According to rev-vdW-DF2, the dissociation of adsorbed IrF5 into adsorbed IrF4 and F on the Al/Ir-terminated IrAl(110) surface has a Ir-F distance in the transition state (breaking bond) of 2.44 Å, a magnitude of the transition state's imaginary frequency (rigid slab) of 146 cm-1, a net Bader charge on the adsorbate in the transition state of -2.27 e and a zero-point correction to the forward barrier of -0.02 eV.